Computed values

a study of an altermagnet's splitting in HSE06 (with r²SCAN+U's k-mesh correction) gives NiFeO(PO4) in C2/c an average altermagnetic splitting ⟨ΔE⟩ from HSE06 of 0.101 eV.
a study of an altermagnet's splitting in HSE06 (with r²SCAN's k-mesh correction) gives MnSeO₃ in Pnma, #62 an average altermagnetic splitting ⟨ΔE⟩ from HSE06 of 0.007 eV.
a study of an altermagnet's splitting in HSE06 (with r²SCAN+U+rVV10's k-mesh correction) gives NiCl2 in Pnnm (remark: from a coarse k-mesh) an average altermagnetic splitting ⟨ΔE⟩ from HSE06 of 0.056 eV.
a test of r²SCAN+rVV10's magnetic order (no splitting calculated) gives TaBr2F2 in Pc an average altermagnetic splitting ⟨ΔE⟩ from HSE06 of 0.000 eV.
a study of an altermagnet's splitting in HSE06 (with r²SCAN+rVV10's k-mesh correction) gives MgMnTe2 in Imm2 (remark: from a coarse k-mesh) an average altermagnetic splitting ⟨ΔE⟩ from HSE06 of 0.112 eV.
a study of an altermagnet's splitting in HSE06 (with r²SCAN's k-mesh correction) gives Sr₂OsO₅ in C2/c, #15 (remark: from a coarse k-mesh) an average altermagnetic splitting ⟨ΔE⟩ from HSE06 of 0.021 eV.
a test of r²SCAN's magnetic order (no splitting calculated) predicts that CuWO4 in P21 has an average altermagnetic splitting ⟨ΔE⟩ from HSE06 of 0.000 eV.
a study of an altermagnet's splitting in HSE06 (with r²SCAN+U's k-mesh correction) gives Li₃Fe₂PdF₁₂ in I4₁md, #109 (remark: from a coarse k-mesh) an average altermagnetic splitting ⟨ΔE⟩ from HSE06 of 0.245 eV.
a test of r²SCAN+U's magnetic order (no splitting calculated) gives Dy2MnSbO7 in Imma an average altermagnetic splitting ⟨ΔE⟩ from HSE06 of 0.000 eV.
HSE06 gives NaCoF3 in Cmcm (remark: from a coarse k-mesh) an average altermagnetic splitting ⟨ΔE⟩ from HSE06 of 0.001 eV.
a test of r²SCAN+U's magnetic order (no splitting calculated) predicts that Ag₂NiCl₄ in Cmmm, #65 has an average altermagnetic splitting ⟨ΔE⟩ from HSE06 of 0.000 eV.
a study of an altermagnet's splitting in HSE06 (with r²SCAN+rVV10's k-mesh correction) gives CsPd₂F₅ in Imma, #74 (remark: from a coarse k-mesh) an average altermagnetic splitting ⟨ΔE⟩ from HSE06 of 0.041 eV.
a test of r²SCAN's magnetic order (no splitting calculated) predicts that CaCu₃O₄ in Pm3̄n, #223 has an average altermagnetic splitting ⟨ΔE⟩ from HSE06 of 0.000 eV.
a study of an altermagnet's splitting in HSE06 (with r²SCAN+rVV10's k-mesh correction) predicts that Mn₄CBr₄ in I4̄, #82 (remark: from a coarse k-mesh) has an average altermagnetic splitting ⟨ΔE⟩ from HSE06 of 0.049 eV.
a test of r²SCAN's magnetic order (no splitting calculated) predicts that LiNd₂RuO₆ in P2₁/c, #14 has an average altermagnetic splitting ⟨ΔE⟩ from HSE06 of 0.000 eV.
a study of an altermagnet's splitting in HSE06 (with r²SCAN+U's k-mesh correction) predicts that MgMn₂Cl₆ in Pnnm, #58 has an average altermagnetic splitting ⟨ΔE⟩ from HSE06 of 0.082 eV.
a test of r²SCAN's magnetic order (no splitting calculated) gives KMo₂Cl₄F₃ in C2, #5 an average altermagnetic splitting ⟨ΔE⟩ from HSE06 of 0.000 eV.
a study of an altermagnet's splitting in HSE06 (with r²SCAN's k-mesh correction) predicts that orthoferrite SmFeO₃ in Pnma, #62 (remark: from a coarse k-mesh) has an average altermagnetic splitting ⟨ΔE⟩ from HSE06 of 0.020 eV.
a study of an altermagnet's splitting in HSE06 (with r²SCAN+rVV10's k-mesh correction) predicts that KOs2O5(OH) in C2 has an average altermagnetic splitting ⟨ΔE⟩ from HSE06 of 0.064 eV.
a study of an altermagnet's splitting in HSE06 (with r²SCAN+U's k-mesh correction) predicts that Co₂SiO₄ in Pnma, #62 (remark: from a coarse k-mesh) has an average altermagnetic splitting ⟨ΔE⟩ from HSE06 of 0.008 eV.
a test of r²SCAN's magnetic order (no splitting calculated) gives MgCuP in Pnma, #62 an average altermagnetic splitting ⟨ΔE⟩ from HSE06 of 0.000 eV.
a test of r²SCAN+U+rVV10's magnetic order (no splitting calculated) gives Rb₂MnCl₆ in Fm3̄m, #225 an average altermagnetic splitting ⟨ΔE⟩ from HSE06 of 0.000 eV.
a study of an altermagnet's splitting in HSE06 (with r²SCAN+U's k-mesh correction) gives CsCuVF6 in C2/c an average altermagnetic splitting ⟨ΔE⟩ from HSE06 of 0.012 eV.
a test of r²SCAN+U's magnetic order (no splitting calculated) gives BiMnO(AsO₄) in C2/c, #15 an average altermagnetic splitting ⟨ΔE⟩ from HSE06 of 0.000 eV.
a study of an altermagnet's splitting in HSE06 (with r²SCAN+U+rVV10's k-mesh correction) gives FeCl₂ in Pnnm, #58 (remark: from a coarse k-mesh) an average altermagnetic splitting ⟨ΔE⟩ from HSE06 of 0.042 eV.
a study of an altermagnet's splitting in HSE06 (with r²SCAN+U's k-mesh correction) predicts that NaFeF4 in P21/c has an average altermagnetic splitting ⟨ΔE⟩ from HSE06 of 0.016 eV.
a study of an altermagnet's splitting in HSE06 (with r²SCAN+U's k-mesh correction) predicts that NiMn₄F₁₀ in P4₂/mnm, #136 (remark: from a coarse k-mesh) has an average altermagnetic splitting ⟨ΔE⟩ from HSE06 of 0.054 eV.
a study of an altermagnet's splitting in HSE06 (with PBE+U's k-mesh correction) predicts that FeVO₃ in R3c, #161 has an average altermagnetic splitting ⟨ΔE⟩ from HSE06 of 0.044 eV.
a study of an altermagnet's splitting in HSE06 (with r²SCAN+U+rVV10's k-mesh correction) gives Ni₂MnCl₆ in Pnnm, #58 an average altermagnetic splitting ⟨ΔE⟩ from HSE06 of 0.063 eV.
a test of r²SCAN's magnetic order (no splitting calculated) gives Li₂NiCrO₄ in Imma, #74 an average altermagnetic splitting ⟨ΔE⟩ from HSE06 of 0.000 eV.
a study of an altermagnet's splitting in HSE06 (with r²SCAN's k-mesh correction) predicts that LiAgMnTe2 in Fdd2 (remark: from a coarse k-mesh) has an average altermagnetic splitting ⟨ΔE⟩ from HSE06 of 0.049 eV.
a study of an altermagnet's splitting in HSE06 (with r²SCAN+U+rVV10's k-mesh correction) gives spherocobaltite (CoCO₃) an average altermagnetic splitting ⟨ΔE⟩ from HSE06 of 0.048 eV.